Relaxed structures from a DFT study of C on S's site next to Re on Mo's site in MoS2 (P63/mmc); 2H polytype, at the measured lattice

They can include metastable forms, forms that only their symmetry keeps from distorting, and reference structures, such as a clean host or a free molecule. Many lattices were held, and may come from another functional. Learned potentials proposed many of the starting structures, and made any amorphous part.

A supercell with the defect (1 C, 23 Mo, 1 Re and 47 S atoms, net moment 1 μB), relaxed in r2SCAN:
72
Lattice="0 10.9777 0 9.507 -5.4889 0 -3.169 0 -12.324" pbc="T T T"
S 6.3 -1.832 -10.807
S -1.588 0.908 -10.813
S 1.603 0.861 -10.801
S 4.726 0.861 -10.801
S 0.004 3.656 -10.816
S 3.165 3.654 -10.812
S 6.325 3.656 -10.816
S -1.59 6.398 -10.813
S 1.62 6.45 -10.789
S 4.71 6.451 -10.789
S 0.029 9.146 -10.807
C 3.165 -1.854 -10.241
Mo 6.336 -3.66 -9.257
Mo 0.002 1.817 -9.262
Mo 3.164 1.82 -9.257
Mo 6.326 1.817 -9.262
Mo -1.589 4.567 -9.261
Mo 1.585 4.576 -9.258
Mo 4.742 4.576 -9.257
Mo -0.008 7.318 -9.258
Mo -1.59 10.056 -9.261
Mo 1.625 -0.965 -9.218
Mo 4.703 -0.965 -9.218
Re 3.164 7.378 -9.215
S 6.35 -1.843 -7.693
S -1.585 0.907 -7.709
S 1.583 0.908 -7.699
S 4.746 0.909 -7.699
S 0 3.652 -7.713
S 3.164 3.656 -7.705
S 6.329 3.652 -7.713
S -1.593 6.396 -7.709
S 1.584 6.407 -7.706
S 4.745 6.407 -7.706
S -0.021 9.135 -7.693
S 3.165 -1.856 -7.574
S 6.338 -3.651 -4.628
S 1.584 -0.904 -4.624
S 4.753 -0.903 -4.627
S 7.924 -0.904 -4.629
S 0 1.84 -4.626
S 3.169 1.84 -4.625
S 6.338 1.839 -4.626
S 1.584 4.585 -4.625
S 4.754 4.585 -4.626
S 7.922 4.584 -4.626
S 0 7.328 -4.625
S 3.169 7.326 -4.622
Mo 7.922 -4.563 -3.072
Mo 3.171 -1.819 -3.071
Mo 6.339 -1.819 -3.078
Mo 1.585 0.926 -3.071
Mo 4.755 0.924 -3.071
Mo 7.923 0.924 -3.072
Mo -0.001 3.67 -3.072
Mo 3.169 3.67 -3.073
Mo 6.339 3.669 -3.073
Mo 1.585 6.414 -3.069
Mo 4.756 6.414 -3.07
Mo 0 9.158 -3.072
S 6.339 -3.642 -1.518
S 1.585 -0.905 -1.519
S 4.759 -0.908 -1.518
S 7.917 -0.908 -1.518
S -0.002 1.84 -1.518
S 3.17 1.839 -1.519
S 6.338 1.838 -1.519
S 1.583 4.582 -1.519
S 4.754 4.584 -1.519
S 7.922 4.585 -1.519
S -0.002 7.328 -1.518
S 3.171 7.329 -1.517

A supercell with the defect (1 C, 23 Mo, 1 Re and 47 S atoms, net moment 1 μB), relaxed in HSE06:
72
Lattice="0 10.9777 0 9.507 -5.4889 0 -3.169 0 -12.324" pbc="T T T"
S 6.3 -1.832 -10.792
S -1.587 0.909 -10.798
S 1.603 0.862 -10.786
S 4.726 0.862 -10.786
S 0.003 3.656 -10.8
S 3.164 3.655 -10.797
S 6.326 3.656 -10.8
S -1.591 6.398 -10.798
S 1.618 6.45 -10.774
S 4.711 6.45 -10.774
S 0.029 9.147 -10.792
C 3.164 -1.851 -10.233
Mo 6.336 -3.66 -9.259
Mo 0.001 1.817 -9.263
Mo 3.164 1.821 -9.258
Mo 6.326 1.817 -9.263
Mo -1.59 4.568 -9.262
Mo 1.586 4.577 -9.258
Mo 4.742 4.577 -9.258
Mo -0.008 7.318 -9.259
Mo -1.589 10.057 -9.262
Mo 1.626 -0.964 -9.217
Mo 4.702 -0.964 -9.218
Re 3.164 7.377 -9.214
S 6.349 -1.843 -7.71
S -1.584 0.907 -7.726
S 1.584 0.909 -7.716
S 4.745 0.91 -7.716
S 0 3.652 -7.73
S 3.164 3.657 -7.722
S 6.329 3.652 -7.73
S -1.594 6.396 -7.726
S 1.582 6.408 -7.723
S 4.747 6.408 -7.723
S -0.02 9.134 -7.71
S 3.165 -1.855 -7.594
S 6.338 -3.652 -4.611
S 1.584 -0.905 -4.607
S 4.753 -0.904 -4.61
S 7.924 -0.904 -4.611
S 0 1.839 -4.608
S 3.169 1.839 -4.608
S 6.338 1.839 -4.609
S 1.584 4.584 -4.608
S 4.754 4.584 -4.608
S 7.922 4.584 -4.608
S 0 7.327 -4.608
S 3.169 7.326 -4.605
Mo 7.922 -4.564 -3.071
Mo 3.171 -1.82 -3.071
Mo 6.339 -1.82 -3.076
Mo 1.585 0.925 -3.07
Mo 4.755 0.924 -3.07
Mo 7.923 0.923 -3.071
Mo -0.001 3.669 -3.071
Mo 3.169 3.669 -3.071
Mo 6.339 3.668 -3.071
Mo 1.585 6.413 -3.069
Mo 4.756 6.414 -3.07
Mo 0 9.157 -3.071
S 6.339 -3.644 -1.534
S 1.585 -0.906 -1.534
S 4.758 -0.908 -1.534
S 7.918 -0.908 -1.534
S -0.002 1.84 -1.534
S 3.17 1.839 -1.534
S 6.338 1.838 -1.534
S 1.584 4.582 -1.534
S 4.754 4.583 -1.534
S 7.922 4.584 -1.535
S -0.001 7.327 -1.534
S 3.171 7.329 -1.532

A supercell with the defect (1 C, 23 Mo, 1 Re and 47 S atoms, net moment 1 μB), relaxed in PBEsol:
72
Lattice="0 10.9777 0 9.507 -5.4889 0 -3.169 0 -12.324" pbc="T T T"
S 6.303 -1.833 -10.805
S -1.588 0.905 -10.812
S 1.601 0.859 -10.799
S 4.727 0.859 -10.799
S 3.164 3.649 -10.811
S 0.004 3.652 -10.815
S 6.323 3.652 -10.815
S -1.591 6.394 -10.813
S 1.619 6.442 -10.787
S 4.709 6.443 -10.787
S 0.024 9.145 -10.805
C 3.164 -1.854 -10.232
Mo 6.336 -3.663 -9.261
Mo 0 1.814 -9.265
Mo 3.163 1.816 -9.259
Mo 6.326 1.814 -9.265
Mo -1.588 4.563 -9.263
Mo 1.585 4.569 -9.259
Mo 4.741 4.569 -9.258
Mo -0.01 7.315 -9.261
Mo -1.594 10.052 -9.263
Mo 1.625 -0.97 -9.221
Mo 4.701 -0.97 -9.221
Re 3.163 7.382 -9.222
S 6.349 -1.846 -7.7
S -1.587 0.904 -7.715
S 1.582 0.904 -7.706
S 4.746 0.904 -7.705
S -0.001 3.647 -7.718
S 3.164 3.65 -7.71
S 6.328 3.647 -7.717
S -1.592 6.393 -7.715
S 1.585 6.405 -7.714
S 4.742 6.405 -7.714
S -0.022 9.131 -7.7
S 3.164 -1.858 -7.571
S 6.339 -3.648 -4.624
S 1.585 -0.9 -4.619
S 4.753 -0.899 -4.623
S 7.926 -0.9 -4.624
S 0.001 1.843 -4.62
S 3.17 1.843 -4.62
S 6.339 1.843 -4.621
S 1.585 4.589 -4.619
S 4.755 4.588 -4.62
S 7.923 4.587 -4.62
S 0.002 7.331 -4.619
S 3.17 7.33 -4.617
Mo 7.923 -4.56 -3.07
Mo 3.172 -1.816 -3.071
Mo 6.34 -1.816 -3.077
Mo 1.586 0.929 -3.069
Mo 4.756 0.928 -3.07
Mo 7.924 0.927 -3.07
Mo 0 3.673 -3.07
Mo 3.17 3.673 -3.07
Mo 6.34 3.672 -3.07
Mo 1.586 6.417 -3.066
Mo 4.757 6.418 -3.069
Mo 0.002 9.161 -3.069
S 6.34 -3.64 -1.521
S 1.586 -0.902 -1.52
S 4.759 -0.904 -1.522
S 7.919 -0.904 -1.521
S -0.001 1.844 -1.519
S 3.171 1.843 -1.52
S 6.339 1.841 -1.519
S 1.584 4.586 -1.519
S 4.755 4.587 -1.52
S 7.923 4.588 -1.52
S -0.001 7.332 -1.519
S 3.173 7.333 -1.518

A supercell with the defect (1 C, 23 Mo, 1 Re and 47 S atoms, net moment 1 μB), relaxed in RPBE:
72
Lattice="0 10.9777 0 9.507 -5.4889 0 -3.169 0 -12.324" pbc="T T T"
S 6.302 -1.833 -10.821
S -1.587 0.907 -10.827
S 1.602 0.86 -10.816
S 4.727 0.86 -10.816
S 0.004 3.654 -10.83
S 3.165 3.651 -10.827
S 6.325 3.654 -10.83
S -1.591 6.396 -10.827
S 1.618 6.446 -10.804
S 4.711 6.447 -10.804
S 0.027 9.146 -10.822
C 3.164 -1.853 -10.253
Mo 6.337 -3.662 -9.26
Mo 0.002 1.815 -9.264
Mo 3.164 1.818 -9.258
Mo 6.326 1.816 -9.264
Mo -1.588 4.565 -9.263
Mo 1.586 4.572 -9.259
Mo 4.742 4.572 -9.259
Mo -0.009 7.316 -9.26
Mo -1.591 10.053 -9.263
Mo 1.624 -0.967 -9.222
Mo 4.703 -0.967 -9.222
Re 3.164 7.379 -9.221
S 6.35 -1.845 -7.683
S -1.585 0.905 -7.698
S 1.583 0.906 -7.689
S 4.747 0.907 -7.689
S 0 3.65 -7.701
S 6.329 3.65 -7.701
S 3.165 3.653 -7.694
S -1.592 6.394 -7.698
S 1.584 6.406 -7.696
S 4.745 6.406 -7.696
S -0.021 9.133 -7.683
S 3.165 -1.856 -7.562
S 6.338 -3.649 -4.639
S 1.584 -0.902 -4.635
S 4.753 -0.901 -4.637
S 7.924 -0.902 -4.639
S -0.001 1.842 -4.637
S 3.169 1.841 -4.636
S 6.338 1.841 -4.637
S 1.583 4.587 -4.636
S 4.754 4.587 -4.637
S 7.922 4.586 -4.637
S 0 7.329 -4.636
S 3.17 7.328 -4.633
Mo 7.922 -4.561 -3.07
Mo 3.172 -1.817 -3.069
Mo 6.339 -1.818 -3.075
Mo 1.585 0.928 -3.069
Mo 4.755 0.926 -3.069
Mo 7.922 0.925 -3.07
Mo -0.001 3.672 -3.07
Mo 3.169 3.672 -3.071
Mo 6.339 3.67 -3.071
Mo 1.585 6.416 -3.068
Mo 4.756 6.417 -3.068
Mo 0 9.16 -3.07
S 6.339 -3.64 -1.502
S 1.585 -0.904 -1.505
S 4.759 -0.906 -1.502
S 7.917 -0.906 -1.502
S -0.002 1.842 -1.504
S 3.17 1.841 -1.505
S 6.338 1.84 -1.504
S 1.584 4.584 -1.504
S 4.754 4.585 -1.505
S 7.922 4.586 -1.505
S -0.002 7.33 -1.504
S 3.171 7.331 -1.502
